Calculated properties

| formula | system | method | remark | result |
|---|---|---|---|---|
| low-cristobalite SiO$_{2}$ (101) facet terminated by single silanols at 4.9/nm² | C atom (in C5H7CuO2; bonded to O and 2 C; one of 2 alike) of the adsorbed product of the step O-H* + Cu(acac)2 → O-Cu(acac)* + Hacac, surface coverage 0.61 nm⁻² | HSE06 ΔSCF on r²SCAN+rVV10 geometries | its lab check passed, but had no case like this; the product may have lower forms | C 1s binding energy (referenced to the vacuum level of the adsorbate-free surface, calibrated to one measured line) 293.16 eV |
| hydroxylated wurtzite ZnO(0001), with 5.6 bridging OH per nm² | C atom (in CH3In; bonded to 3 H and In) of the adsorbed product of the step O-H* + O-InMe2* → (O)2InMe* + CH4 (earlier: InMe3 binds at O-H and loses Me as CH4), coverage 0.92 per nm² | HSE06 ΔSCF on r²SCAN+rVV10 geometries | its lab check passed, but had no case like this; the slab has an unscreened polarization field; the slab's own field lowers the top's lines by roughly 0.2 eV against the substrate's; the product may have lower forms | C 1s binding energy (referenced to the vacuum level of the adsorbate-free surface, calibrated to one measured line) 287.78 eV |
| unpassivated germanium (100) in the p(2×2) tilted-dimer structure | C atom (in C6H14N; bonded to H, N and 2 C; one of 2 alike) of the adsorbed product of the step SiH3(NiPr2) → SiH3* + NiPr2*, surface coverage 0.78 nm⁻² | PBEsol ΔSCF on r²SCAN+rVV10 geometries | its lab check passed, but had no case like this; the product may have lower forms | C 1s binding energy (referenced to the vacuum level of the adsorbate-free surface, calibrated to one measured line) 290.33 eV |
| pristine Ru(0001) | C atom (bonded to 3 C) of intact adsorbed Pt(MeCp)Me3, surface coverage 0.99 nm⁻² | PBEsol ΔSCF on r²SCAN+rVV10 geometries | its lab check passed, but had no case like this; partly dissociated, with a bond stretched by over 18%; at best metastable, as a reacted form is lower | binding energy of the C 1s photoemission line (zero at the Fermi level, calibrated using one measured line) 284.19 eV |
| HfO$_{2}$($\bar{1}$11) (monoclinic, fluorinated, F coverage 18.3 nm⁻²) | C atom (bonded to 3 H and N; 5.7 Å above the adsorbate-free surface's top heavy atom; one of 5 alike) of intact adsorbed HfCp(NMe2)3, surface coverage 0.76 nm⁻² | PBEsol ΔSCF on r²SCAN+rVV10 geometries | its lab check passed, but had no case like this; the surface is metastable, as it has a lower form; a bond of the surface opens | C 1s binding energy (referenced to the vacuum level of the adsorbate-free surface, calibrated to one measured line) 292.21 eV |
| hydroxylated monoclinic ZrO$_{2}$($\bar{1}$11) surface (4.5 bridging OH/nm²) | C atom (bonded to 2 H, N and C; one of 4 alike) of intact adsorbed SiH2(NEt2)2, surface coverage 0.75 nm⁻² | HSE06 ΔSCF on r²SCAN+rVV10 geometries | its lab check passed, but had no case like this; a bond of the surface opens | C 1s binding energy (referenced to the vacuum level of the adsorbate-free surface, calibrated to one measured line) 289.98 eV |
| (100)-oriented Si$_{0.5}$Ge$_{0.5}$ with a bare surface (tilted dimers, p(2×2) superstructure) | C atom (bonded to 3 H and Si; one of 2 alike) of intact adsorbed SiMe2(NMe2)2, surface coverage 0.82 nm⁻² | r²SCAN ΔSCF on r²SCAN+rVV10 geometries | its lab check passed, but had no case like this; one random arrangement of the alloy; at best metastable, as a reacted form is lower | C 1s binding energy (referenced to the vacuum level of the adsorbate-free surface, calibrated to one measured line) 289.47 eV |
| clean GaAs(110) slab | C atom (bonded to 2 F and C, and to As of the surface) of intact adsorbed hexafluorobutadiene, surface coverage 0.74 nm⁻² | r²SCAN ΔSCF on r²SCAN+rVV10 geometries | its lab check passed, but had no case like this | C 1s binding energy (referenced to the vacuum level of the adsorbate-free surface, calibrated to one measured line) 294.06 eV |
| hydroxylated h-La$_{2}$O$_{3}$(0001) with 10.0 OH nm⁻² | C atom (in C9H24N3Zr; bonded to 3 H and C; one of 3 alike) of the adsorbed product of the step O-H* + Zr(NEtMe)4 → O-Zr(NEtMe)3* + HNEtMe, surface coverage 0.83 nm⁻² | PBEsol ΔSCF on r²SCAN+rVV10 geometries | its lab check passed, but had no case like this; one of several forms of this termination; the surface is metastable, as it has a lower form; the product may have lower forms; a little less sure, as it converged slowly | C 1s binding energy (referenced to the vacuum level of the adsorbate-free surface, calibrated to one measured line) 288.80 eV |
| amorphous Si$_{3}$N$_{4}$ with areal densities of 4.3 × 10¹⁴ NH$_{2}$/cm² and 4.3 × 10¹⁴ NH/cm² | C atom (in C11H20O2; bonded to 4 C; C-C 1.53 to 1.57 Å) of reacted 2,2,6,6-tetramethyl-3,5-heptanedione (enol) (inserted into a surface Si-N bond), surface coverage 0.43 nm⁻² | HSE06 ΔSCF on r²SCAN+rVV10 geometries | its lab check passed, but had no case like this; one small patch, and a learned potential made the glass; the surface is metastable, as it has a lower form; other products may be lower | C 1s binding energy (referenced to the vacuum level of the adsorbate-free surface, calibrated to one measured line) 289.10 eV |
| clean AlN(10$\bar{1}$0) slab | C atom (in C4H12N2Sn; bonded to 3 H and N; C-N 1.44 Å; one of 2 alike) of reacted Sn(NMe2)4 (split into C4H12N2Sn (on Al and N), C2H6N (on Al and N) and C2H6N (on Al)), surface coverage 0.59 nm⁻² | r²SCAN ΔSCF on r²SCAN+rVV10 geometries | its lab check passed, but had no case like this; other products may be lower | C 1s binding energy (referenced to the vacuum level of the adsorbate-free surface, calibrated to one measured line) 289.67 eV |
| surface-hydroxylated anatase TiO$_{2}$(001) (4.7 OH_t/nm²) | C atom (bonded to 2 H, C and Si) of intact adsorbed Si(nPr)Cl3, surface coverage 0.78 nm⁻² | r²SCAN ΔSCF on r²SCAN+rVV10 geometries | its lab check passed, but had no case like this; the real surface's full reconstruction is left out | C 1s binding energy (referenced to the vacuum level of the adsorbate-free surface, calibrated to one measured line) 289.47 eV |
| bare W(110) | C atom (in C12H30MoN4; bonded to 3 H and C; one of 6 alike) of reacted Mo(NtBu)2(NMe2)2 (split into C10H24MoN3 (on W) and C2H6N (on W)), coverage 0.67 per nm² | PBEsol ΔSCF on r²SCAN+rVV10 geometries | its lab check passed, but had no case like this; other products may be lower | binding energy of the C 1s photoemission line (zero at the Fermi level, calibrated using one measured line) 284.34 eV |
| bare cubic TaN(100), distorted | C atom (bonded to 3 H and S) of intact adsorbed MeSH, coverage 0.65 per nm² | PBEsol ΔSCF on r²SCAN+rVV10 geometries | its lab check passed, but had no case like this; the thin slab distorts; the surface is metastable, as it has a lower form; the slab is probably too thin, so it may be 0.4 eV off | binding energy of the C 1s photoemission line (zero at the Fermi level, calibrated using one measured line) 286.03 eV |
| TiN(111), with a full layer of NH in the places of the next N | C atom (bonded to H, O and 2 C) of intact adsorbed AlMe2(OiPr), coverage 1.08 per nm² | r²SCAN ΔSCF on r²SCAN+rVV10 geometries | its lab check passed, but had no case like this; an idealized termination; the hole is probably overscreened in this small cell | binding energy of the C 1s photoemission line (zero at the Fermi level, calibrated using one measured line) 287.18 eV |
| adsorbate-free Si(111) (2×2) surface with adatoms and rest atoms | C atom (in C2H4O2; bonded to 2 O and C, and to Si of the surface) of reacted acetic acid (inserted into a surface Si-Si bond), surface coverage 0.65 nm⁻² | HSE06 ΔSCF on r²SCAN+rVV10 geometries | the real surface's full reconstruction is left out; other products may be lower | C 1s binding energy (referenced to the vacuum level of the adsorbate-free surface, calibrated to one measured line) 291.76 eV |
| pristine Mo(110) | C atom (bonded to 3 H and C; C-C 1.51 Å; one of 3 alike) of intact adsorbed Hf(OEt)4, surface coverage 0.65 nm⁻² | PBEsol ΔSCF on r²SCAN+rVV10 geometries | its lab check passed, but had no case like this; a charge-transfer final state, so the main line may lie higher | binding energy of the C 1s photoemission line (zero at the Fermi level, calibrated using one measured line) 285.31 eV |
| a-Si$_{2}$N$_{2}$O carrying 1.7 NH$_{2}$, 3.4 OH and 3.4 NH groups per square nanometre | C atom (bonded to 3 H and Al; one of 3 alike) of intact adsorbed AlMe3, surface coverage 0.85 nm⁻² | PBEsol ΔSCF on r²SCAN+rVV10 geometries | its lab check passed, but had no case like this; one small patch, and a learned potential made the glass; the surface is metastable, as it has a lower form | C 1s binding energy (referenced to the vacuum level of the adsorbate-free surface, calibrated to one measured line) 287.94 eV |
| Mo(110)/amorphous Al$_{2}$O$_{3}$/Mo(110) with an excess of 6.2 O atoms nm⁻² | added C atom (bonded to 5 Mo at 1.97 to 2.18 Å; in the electrode's outer plane) at interstitial C (in the electrode's outer plane) in a stack | PBEsol ΔSCF on r²SCAN geometries | atoms' shifts narrowly missed their lab check; one small model of the interface; the stack has a lower, rebuilt form; includes a wider rearrangement of the stack; the oxide's binding energies are probably too high | C 1s CEBE (zero at E$_{F}$, scale calibrated to one measured line) 283.01 eV |
| clean (010)-oriented NiSi surface (Pnma convention, b shorter than a and c) | C atom (bonded to O and Ni) of intact adsorbed Ni(CO)4, surface coverage 0.89 nm⁻² | PBEsol ΔSCF on r²SCAN+rVV10 geometries | its lab check passed, but had no case like this; the thin slab distorts; the surface is metastable, as it has a lower form; partly dissociated, with a bond stretched by over 18%; at best metastable, as a reacted form is lower | binding energy of the C 1s photoemission line (zero at the Fermi level, calibrated using one measured line) 286.41 eV |
| pristine Pt(111) | C atom (in CH3; bonded to 3 H, and to Pt of the surface; one of 2 alike) of reacted InMe3 (split into CH3In (on Pt) and 2 × CH3 (on Pt)), surface coverage 0.94 nm⁻² | RPBE ΔSCF on r²SCAN+rVV10 geometries | its lab check passed, but had no case like this; other products may be lower | binding energy of the C 1s photoemission line (zero at the Fermi level, calibrated using one measured line) 283.10 eV |
| clean GaN(10$\bar{1}$0) slab | C atom (bonded to H, O and 2 C) of intact adsorbed AlMe2(OiPr), surface coverage 1.01 nm⁻² | PBEsol ΔSCF on r²SCAN+rVV10 geometries | its lab check passed, but had no case like this; at best metastable, as a reacted form is lower | C 1s binding energy (referenced to the vacuum level of the adsorbate-free surface, calibrated to one measured line) 291.36 eV |
| hydroxylated α-Al2O3(0001), with 5.1 terminal OH and 5.1 bridging OH per nm² | C atom (bonded to O and 2 C; one of 2 alike) of intact adsorbed acetylacetone (enol), coverage 0.73 per nm² | PBEsol ΔSCF on r²SCAN+rVV10 geometries | a bond of the surface opens; less sure, as electrons probably drifted into a level that the hole pulls down | C 1s binding energy (referenced to the vacuum level of the adsorbate-free surface, calibrated to one measured line) 293.52 eV |
| pristine Al(111) | C atom (in CO; bonded to O, and to Al of the surface) of the adsorbed product of the step CCTBA → CO* + C11H10Co2O5* (CCTBA dissociates at its Co-C bond), surface coverage 0.91 nm⁻² | RPBE ΔSCF on r²SCAN+rVV10 geometries | its lab check passed, but had no case like this; the product may have lower forms | binding energy of the C 1s photoemission line (zero at the Fermi level, calibrated using one measured line) 285.56 eV |
| amorphous Ta2O5 with 4.7 OH per nm² | C atom (in C5H16NSi, which has no bond to the surface; bonded to 3 H and Si; one of 3 alike) of reacted SiMe3(NMe2) (turned into C5H16NSi (with H from the slab, with no bond to the surface)), coverage 0.79 per nm² | HSE06 ΔSCF on r²SCAN+rVV10 geometries | its lab check passed, but had no case like this; one small patch, and a learned potential made the glass; the surface is metastable, as it has a lower form; other products may be lower | C 1s binding energy (referenced to the vacuum level of the adsorbate-free surface, calibrated to one measured line) 289.83 eV |
| clean NiAl(110) slab | C atom (in a molecule with no bond to the surface; bonded to 3 H and Pt; one of 3 alike) of intact adsorbed Pt(MeCp)Me3, surface coverage 1.08 nm⁻² | RPBE ΔSCF on r²SCAN+rVV10 geometries | its lab check passed, but had no case like this; the hole is probably overscreened in this small cell; a charge-transfer final state, so the main line may lie higher | binding energy of the C 1s photoemission line (zero at the Fermi level, calibrated using one measured line) 284.13 eV |
| pristine Ni(111) | C atom (in C2H5; bonded to 3 H and C) of the adsorbed product of the step ZnEt2 → ZnEt* + Et*, surface coverage 1.20 nm⁻² | r²SCAN ΔSCF on r²SCAN+rVV10 geometries | its lab check passed, but had no case like this; the product may have lower forms | binding energy of the C 1s photoemission line (zero at the Fermi level, calibrated using one measured line) 284.37 eV |
| clean Cu$_{2}$O(111) slab | C atom (bonded to 3 H and O) of intact adsorbed MeOH, surface coverage 0.81 nm⁻² | r²SCAN ΔSCF on r²SCAN+rVV10 geometries | its lab check passed, but had no case like this; another termination may be more stable; the surface is metastable, as it has a lower form; includes a rearrangement of the slab; less sure, as electrons probably drifted into a level that the hole pulls down | C 1s binding energy (referenced to the vacuum level of the adsorbate-free surface, calibrated to one measured line) 292.02 eV |